According to PBEsol, SnC3Si8 (space group Cm, no. 8) has a Vickers hardness (empirical estimate) of 13.05 GPa, a longitudinal speed of sound in a polycrystal of 8.449 km/s, a transverse speed of sound in a polycrystal of 5.050 km/s and an elastic Debye temperature of 667.4 K.

According to LDA, ordered InP0.75Sb0.25 (space group P-43m, no. 215) has a Vickers hardness (empirical estimate) of 4.333 GPa, a longitudinal speed of sound in a polycrystal of 4.405 km/s, a transverse speed of sound in a polycrystal of 2.352 km/s and an elastic Debye temperature of 260.8 K.

According to r²SCAN, ordered Sn0.0625Si0.4375Ge0.5 (space group F-43m, no. 216) has a Vickers hardness (empirical estimate) of 8.867 GPa, a longitudinal speed of sound in a polycrystal of 6.125 km/s, a transverse speed of sound in a polycrystal of 3.740 km/s and an elastic Debye temperature of 437.8 K.

At the PBEsol level, SnGe5C6 (space group P31m, no. 157) shows a Vickers hardness (empirical estimate) of 20.98 GPa, a longitudinal speed of sound in a polycrystal of 7.666 km/s, a transverse speed of sound in a polycrystal of 4.756 km/s and an elastic Debye temperature of 673.0 K.

At the PBEsol level, Al2GaB3N6 (space group Cm, no. 8) shows a Vickers hardness (empirical estimate) of 21.27 GPa, a longitudinal speed of sound in a polycrystal of 10.47 km/s, a transverse speed of sound in a polycrystal of 5.934 km/s and an elastic Debye temperature of 969.9 K.

According to r²SCAN, ordered AlAs0.25P0.75 (space group P-43m, no. 215) has a Vickers hardness (empirical estimate) of 7.503 GPa, a longitudinal speed of sound in a polycrystal of 7.522 km/s, a transverse speed of sound in a polycrystal of 4.284 km/s and an elastic Debye temperature of 512.7 K.

According to PBE, ordered Sn0.25Si0.75C (space group P-43m, no. 215) has a Vickers hardness (empirical estimate) of 22.17 GPa, a longitudinal speed of sound in a polycrystal of 9.294 km/s, a transverse speed of sound in a polycrystal of 5.762 km/s and an elastic Debye temperature of 831.2 K.

At the PBEsol level, GaB3P4 (space group P-43m, no. 215) shows a Vickers hardness (empirical estimate) of 16.98 GPa, a longitudinal speed of sound in a polycrystal of 9.120 km/s, a transverse speed of sound in a polycrystal of 5.687 km/s and an elastic Debye temperature of 783.5 K.

At the LAK level, ordered AlAs0.75P0.25 (space group P-43m, no. 215) shows a Vickers hardness (empirical estimate) of 7.603 GPa, a longitudinal speed of sound in a polycrystal of 6.618 km/s, a transverse speed of sound in a polycrystal of 3.900 km/s and an elastic Debye temperature of 453.8 K.

At the PBE level, B6N3AsP2 (space group P31m, no. 157) shows a Vickers hardness (empirical estimate) of 24.60 GPa, a longitudinal speed of sound in a polycrystal of 10.69 km/s, a transverse speed of sound in a polycrystal of 6.658 km/s and an elastic Debye temperature of 1043 K.

At the GFN1-xTB (tight binding) level, Ge7C (space group P-43m, no. 215) shows a Vickers hardness (empirical estimate) of 5.469 GPa, a longitudinal speed of sound in a polycrystal of 5.099 km/s, a transverse speed of sound in a polycrystal of 2.670 km/s and an elastic Debye temperature of 320.9 K.

According to PBEsol, ordered InAs0.25P0.75 (space group P-43m, no. 215) has a Vickers hardness (empirical estimate) of 4.643 GPa, a longitudinal speed of sound in a polycrystal of 4.578 km/s, a transverse speed of sound in a polycrystal of 2.481 km/s and an elastic Debye temperature of 278.0 K.

According to PBE, GaAl5As3P3 (space group Pmm2, no. 25) has a Vickers hardness (empirical estimate) of 6.612 GPa, a longitudinal speed of sound in a polycrystal of 6.368 km/s, a transverse speed of sound in a polycrystal of 3.665 km/s and an elastic Debye temperature of 431.3 K.

At the PET-OMAD-S (machine-learned potential) level, ordered Si0.625Ge0.375 (space group P-43m, no. 215) shows a Vickers hardness (empirical estimate) of 7.108 GPa, a longitudinal speed of sound in a polycrystal of 6.326 km/s, a transverse speed of sound in a polycrystal of 3.636 km/s and an elastic Debye temperature of 436.6 K.

At the PBEsol level, Al6As4SbP (space group C222, no. 21) shows a Vickers hardness (empirical estimate) of 5.749 GPa, a longitudinal speed of sound in a polycrystal of 5.784 km/s, a transverse speed of sound in a polycrystal of 3.240 km/s and an elastic Debye temperature of 375.2 K.

According to PBEsol, AlGa5P3As3 (space group Cm, no. 8) has a Vickers hardness (empirical estimate) of 7.074 GPa, a longitudinal speed of sound in a polycrystal of 5.577 km/s, a transverse speed of sound in a polycrystal of 3.232 km/s and an elastic Debye temperature of 384.7 K.